At the LDA level, Cu$_2$K$_2$Cl$_3$Br$_3$ (Cm) shows a N(E) within ~0.2 eV of E$_F$ of 0.535 states/eV per atom.

According to LDA, TiNbMo2 (Imm2) has a N(E) within ~0.2 eV of E$_F$ of 0.838 states/eV per atom.